DFT results

Within r2SCAN meta-GGA, InNi2Ba (space group R-3m) is found to have a 400–700 nm absorption cross section per volume of a sphere in water in the small-particle limit of 24 μm²/μm³ and a 700–1350 nm absorption cross section per volume of a sphere in water in the small-particle limit of 7.7 μm²/μm³.
InPd5Se (space group P4/mmm) was studied in r2SCAN meta-GGA, where its 400–700 nm absorption cross section per volume of a sphere in water in the small-particle limit equals 18 μm²/μm³ and its 700–1350 nm absorption cross section per volume of a sphere in water in the small-particle limit equals 3.6 μm²/μm³.
Within r2SCAN meta-GGA, Ga2ZnRhCa (space group I-4m2) is found to have a 400–700 nm absorption cross section per volume of a sphere in water in the small-particle limit of 28 μm²/μm³ and a 700–1350 nm absorption cross section per volume of a sphere in water in the small-particle limit of 4.9 μm²/μm³.
Ga4PdSr (space group Pmma) was studied in r2SCAN meta-GGA, where its 400–700 nm absorption cross section per volume of a sphere in water in the small-particle limit equals 12 μm²/μm³ and its 700–1350 nm absorption cross section per volume of a sphere in water in the small-particle limit equals 3.9 μm²/μm³.
Within r2SCAN meta-GGA, InWNb6 (space group Pm-3) is found to have a 400–700 nm absorption cross section per volume of a sphere in water in the small-particle limit of 12 μm²/μm³ and a 700–1350 nm absorption cross section per volume of a sphere in water in the small-particle limit of 3.0 μm²/μm³.
Within r2SCAN meta-GGA, ZrZn2Ga3 (space group Cmmm) is found to have a 400–700 nm absorption cross section per volume of a sphere in water in the small-particle limit of 7.9 μm²/μm³ and a 700–1350 nm absorption cross section per volume of a sphere in water in the small-particle limit of 3.5 μm²/μm³.
Within r2SCAN meta-GGA, Sr2Ni4GeP3 (space group P4mm) is found to have a 400–700 nm absorption cross section per volume of a sphere in water in the small-particle limit of 29 μm²/μm³ and a 700–1350 nm absorption cross section per volume of a sphere in water in the small-particle limit of 8.1 μm²/μm³.
Within r2SCAN meta-GGA, Sn2Ag (space group I4/mmm) is found to have a 400–700 nm absorption cross section per volume of a sphere in water in the small-particle limit of 7.5 μm²/μm³ and a 700–1350 nm absorption cross section per volume of a sphere in water in the small-particle limit of 2.1 μm²/μm³.
Within r2SCAN meta-GGA, Al6Cu6Li (space group Immm) is found to have a 400–700 nm absorption cross section per volume of a sphere in water in the small-particle limit of 12 μm²/μm³ and a 700–1350 nm absorption cross section per volume of a sphere in water in the small-particle limit of 3.2 μm²/μm³.
Within r2SCAN meta-GGA, Pt9ZrSb2 (space group P4/mmm) is found to have a 400–700 nm absorption cross section per volume of a sphere in water in the small-particle limit of 9.3 μm²/μm³ and a 700–1350 nm absorption cross section per volume of a sphere in water in the small-particle limit of 3.2 μm²/μm³.
Within r2SCAN meta-GGA, Zr2Rh5GaB2 (space group P4/mbm) is found to have a 400–700 nm absorption cross section per volume of a sphere in water in the small-particle limit of 12 μm²/μm³ and a 700–1350 nm absorption cross section per volume of a sphere in water in the small-particle limit of 4.6 μm²/μm³.
AuNbTaC (space group R3m) was studied in r2SCAN meta-GGA, where its 400–700 nm absorption cross section per volume of a sphere in water in the small-particle limit equals 13 μm²/μm³ and its 700–1350 nm absorption cross section per volume of a sphere in water in the small-particle limit equals 4.7 μm²/μm³.
Within r2SCAN meta-GGA, NiSn2 (space group Fm-3m) is found to have a 400–700 nm absorption cross section per volume of a sphere in water in the small-particle limit of 13 μm²/μm³ and a 700–1350 nm absorption cross section per volume of a sphere in water in the small-particle limit of 5.0 μm²/μm³.
InAu4Sr (space group F-43m) was studied in r2SCAN meta-GGA, where its 400–700 nm absorption cross section per volume of a sphere in water in the small-particle limit equals 22 μm²/μm³ and its 700–1350 nm absorption cross section per volume of a sphere in water in the small-particle limit equals 4.1 μm²/μm³.
Within r2SCAN meta-GGA, Rh3BaGe6 (space group Cmcm) is found to have a 400–700 nm absorption cross section per volume of a sphere in water in the small-particle limit of 13 μm²/μm³ and a 700–1350 nm absorption cross section per volume of a sphere in water in the small-particle limit of 6.4 μm²/μm³.
Within r2SCAN meta-GGA, AuRu3Sc4 (space group P4/mmm) is found to have a 400–700 nm absorption cross section per volume of a sphere in water in the small-particle limit of 17 μm²/μm³ and a 700–1350 nm absorption cross section per volume of a sphere in water in the small-particle limit of 6.2 μm²/μm³.
MgAg12Al3 (space group P4/mmm) was studied in r2SCAN meta-GGA, where its 400–700 nm absorption cross section per volume of a sphere in water in the small-particle limit equals 26 μm²/μm³ and its 700–1350 nm absorption cross section per volume of a sphere in water in the small-particle limit equals 1.4 μm²/μm³.
Within r2SCAN meta-GGA, RhNdSi3 (space group I4mm) is found to have a 400–700 nm absorption cross section per volume of a sphere in water in the small-particle limit of 12 μm²/μm³ and a 700–1350 nm absorption cross section per volume of a sphere in water in the small-particle limit of 4.7 μm²/μm³.
Within r2SCAN meta-GGA, SnPd14Y (space group P4/mmm) is found to have a 400–700 nm absorption cross section per volume of a sphere in water in the small-particle limit of 19 μm²/μm³ and a 700–1350 nm absorption cross section per volume of a sphere in water in the small-particle limit of 4.3 μm²/μm³.
Cu5CaSi2 (space group Immm) was studied in r2SCAN meta-GGA, where its 400–700 nm absorption cross section per volume of a sphere in water in the small-particle limit equals 30 μm²/μm³ and its 700–1350 nm absorption cross section per volume of a sphere in water in the small-particle limit equals 4.6 μm²/μm³.
Within r2SCAN meta-GGA, GaIn2Sr (space group P4/nmm) is found to have a 400–700 nm absorption cross section per volume of a sphere in water in the small-particle limit of 11 μm²/μm³ and a 700–1350 nm absorption cross section per volume of a sphere in water in the small-particle limit of 5.3 μm²/μm³.
CaPtAl2Si (space group I4mm) was studied in r2SCAN meta-GGA, where its 400–700 nm absorption cross section per volume of a sphere in water in the small-particle limit equals 12 μm²/μm³ and its 700–1350 nm absorption cross section per volume of a sphere in water in the small-particle limit equals 6.7 μm²/μm³.
sylvanite AuAgTe4 was studied in r²SCAN+rVV10, where its 400–700 nm absorption cross section per volume of a sphere in water in the small-particle limit equals 17 μm²/μm³ and its 700–1350 nm absorption cross section per volume of a sphere in water in the small-particle limit equals 3.6 μm²/μm³.
Within r2SCAN meta-GGA, ZnIr2Ge (space group P4/mmm) is found to have a 400–700 nm absorption cross section per volume of a sphere in water in the small-particle limit of 13 μm²/μm³ and a 700–1350 nm absorption cross section per volume of a sphere in water in the small-particle limit of 5.7 μm²/μm³.